First-principles data

monoclinic C10H12O4S [P21, #4] | HSE | calculated band gap: 5.24 eV
SrGaSn [P3m1] | r²SCAN | bulk modulus: 43 GPa
tetragonal Hf2ZnSb3 [P-4m2, #115] | r²SCAN (remark: metallic, and in good metals electrons carry most of the heat) | electronic thermal conductivity by Wiedemann Franz at 300 K: 18 W/(m K) | bulk over shear modulus: 1.77 | longitudinal sound speed: 4.16 km/s | transverse sound speed: 2.36 km/s | mean sound speed: 2.62 km/s | Debye temperature: 278 K | minimum lattice thermal conductivity: 0.63 W/(m K)
orthorhombic Ba3Ag2Au [Cmmm, #65] | r²SCAN | permittivity at 633 nm (ε1): 2.6 | permittivity at 633 nm (ε2): 5.2
triclinic C8H8CuF6N4Sb [P-1, #2] | r2SCAN+rVV10 | distance to the next valence band: 0.12 eV
Ti3NbGa2C2 [P3m1] | r²SCAN | energy of formation: -0.81 eV per atom
CrMnP2 [Pmn21] | r²SCAN | mean Bader basin volume (Cr): 9.8 Å³ | mean Bader basin volume (Mn): 10.1 Å³ | mean Bader basin volume (P): 17.9 Å³
trigonal PdZrTe2 [P3m1, #156] | r2SCAN+rVV10 | hole mass (in the ab plane): 0.54 m_e | hole mass (along c): 0.21 m_e